Simulation summary

formula; symmetry; system; theory; remark; result
Ga3Al3N5Sb; Cm; -; WC; doubtful; density of states within about 0.4 eV of the Fermi energy 0.119 states/eV per atom
Pt2Ge; Pnma; -; DFT (LDA); -; density of states within about 0.4 eV of the Fermi energy 0.250 states/eV per atom
NbTiN2; Imma; -; DFT-PBE; -; density of states within about 0.4 eV of the Fermi energy 0.462 states/eV per atom
Mo3ReS8; Pmm2; +3% uniaxial strain along [100], other dimensions held; optB88-vdW; doubtful; density of states within about 0.4 eV of the Fermi energy 0.273 states/eV per atom
AlNaHg2As2; Ibam; on the lattice of K2NaAlAs2; DFT-r2SCAN; -; density of states within about 0.4 eV of the Fermi energy 0.338 states/eV per atom
Co11HfY; Imm2; +2.25% shear strain between [001] and [010]; DFT-PBEsol; -; "density of states within about 0.4 eV of the Fermi energy 1.224 states/eV per atom; spin polarisation near the Fermi level -55.13 %; maximum local spin moment 1.621 Bohr magnetons; E_strain 1.024 meV per atom; shear stress component 1.182 GPa"
Pt3Pd4NiSi8; Pm; -1.5% uniaxial strain along [100]; DFT-r2SCAN; -; density of states within about 0.4 eV of the Fermi energy 0.242 states/eV per atom
NbTaN2; P-62m; -; DFT (LDA); -; density of states within about 0.4 eV of the Fermi energy 0.095 states/eV per atom
NbSiC2; Pm; +3.6% biaxial strain in the (001) plane; PW91; doubtful: the average over energy may be far from the value at the Fermi level itself, and can even change the other way; density of states within about 0.4 eV of the Fermi energy 0.340 states/eV per atom
Rh6ScC2S2; Pm; +3% biaxial strain in the (100) plane; DFT-PBE; -; "density of states within about 0.4 eV of the Fermi energy 0.649 states/eV per atom; E_strain 10.35 meV per atom; average in-plane normal stress (+ tensile, − compressive) 3.582 GPa"
HfNbP2; P-3m1; P-3m1 order with 10% unlike pairs; DFT-PBEsol; -; "density of states within about 0.4 eV of the Fermi energy 0.482 states/eV per atom; total energy with respect to the P-6m2-ordered phase 15.11 meV per atom"
PtMn3N; R-3m; +3% biaxial strain in the (10-10) plane; DFT (LDA); -; "density of states within about 0.4 eV of the Fermi energy 1.200 states/eV per atom; maximum local spin moment 2.172 Bohr magnetons"